First-principles data

Formula  Symmetry  System  Functional  Remark  Result
Sn2Ge3C  Cm  C(i)^0, 30-atom supercell  SOGGA  -  electronic density of states near the Fermi level (within about 0.4 eV) 0.192 states/eV per atom
MnFe3Ni  Fmm2  -  GGA-PBEsol  -  volume 10.7 Å^3/atom
SbVS4  P2/m  sheet, 1 layer  LDA  -  electron work function 5.93 eV
Fe2Al3Si  Fd-3m  As substituting for Al, 1 in 12  HSE  -  electronic density of states near the Fermi level (within about 0.4 eV) 0.245 states/eV per atom
Pt3In8Ga  Pm-3m  -  HSE03  -  electronic density of states near the Fermi level (within about 0.4 eV) 0.297 states/eV per atom
SnMoS2Se2  P1  Sb substituting for S (site 1 of 4), 1 in 12  rVV10  -  substitution energy 0.07 eV
Sc2TiMnSi2  P-4m2  (0 0 1) slab, 7.0 Å slab  GGA-PBEsol  -  surface energy σ 1.21 J/m2
β-dinickel diphosphate  -  (1 1 0) slab, 5.0 Å slab  r²SCAN  not the ground state  largest on-site spin moment 1.691 μ_B